Calculated properties

HSE06 hybrid DFT predicts that a neutral missing In atom in Sc<sub>2</sub>VInN in P4/mmm (30-atom cell, from the pure elements) (remark: doubtful: it includes the strain energy of another functional's geometry) has an E<sub>f</sub> of 2.78 eV. rVV10 predicts that a neutral Te-on-W antisite (next to 6 Te) in WMoSeTe3 in Pmm2 (24-atom cell, from the pure elements) (remark: doubtful) has an E<sub>f</sub> of 2.38 eV. r²SCAN+D3(BJ)-ATM predicts that a neutral O interstitial defect in WMoS<sub>2</sub>Se<sub>2</sub> in P-6m2 (36-atom cell, from the pure elements) (remark: doubtful: the cells may differ in a second way, such as a distortion that only some of them made, so their differences needn't come from the stated change) has an E<sub>f</sub> of -0.12 eV. BEEF-vdW gives a neutral missing Pt atom in Ti<sub>2</sub>Pt<sub>3</sub>Pd<sub>3</sub> in P6<sub>3</sub>/mmc (48-atom cell, from the pure elements) (remark: doubtful: it includes the strain energy of another functional's geometry) an E<sub>f</sub> of 2.12 eV. r2SCAN meta-GGA predicts that a neutral Sc-on-In antisite in ScIn2N3 in Immm (30-atom cell, from the pure elements) has an E<sub>f</sub> of -4.51 eV. HSE06+D3(BJ) predicts that neutral S on the Sn site (next to 2 S and 4 Se) in ZrSn<sub>2</sub>SSe<sub>5</sub> in Cm (27-atom cell, from the pure elements) (remark: doubtful: it includes the strain energy of another functional's geometry) has an E<sub>f</sub> of 2.66 eV. DFT-LDA gives a neutral missing Te atom (site 3 of 5) in W<sub>3</sub>MoS<sub>3</sub>Te<sub>5</sub> in P1 (24-atom cell, from the pure elements) (remark: doubtful: it includes the strain energy of another functional's geometry) an E<sub>f</sub> of 2.75 eV. DFT (PBEsol) predicts that a neutral Fe-on-Co antisite in TiFeCoGa in F-43m (32-atom cell, from the pure elements) has an E<sub>f</sub> of 0.28 eV. PET-OMAD-S (machine-learned potential) gives a neutral missing Si atom (site 3 of 5) in GeSi<sub>11</sub> in C222 (24-atom cell, Ge-rich) an E<sub>f</sub> of 3.29 eV. rVV10 predicts that a neutral missing Se atom (site 8 of 8) in In<sub>7</sub>GaSe<sub>8</sub> in P3m1 (48-atom cell, from the pure elements) has an E<sub>f</sub> of 2.13 eV. r2SCAN meta-GGA predicts that a neutral In-on-Ga antisite in InGa2AlAs4 in C2/m (32-atom cell, from the pure elements) (remark: doubtful: it includes the strain energy of another functional's geometry) has an E<sub>f</sub> of 0.01 eV. HSE06 hybrid DFT gives a neutral Cu interstitial in In2Ga3As4Sb in Cm (30-atom cell, from the pure elements) an E<sub>f</sub> of 1.75 eV.